First-principles data

We ran r2SCAN on fcc Ag symmetric tilt Σ5 (310)/[001] GB with Ni solute (solute in place of a boundary-plane Ag atom, 1 per 1.07 nm²) (remark: this method missed its lab check) and found that its solute segregation energy, referenced to a substitutional site in bulk Ag (negative values favour segregation) is -0.05 eV.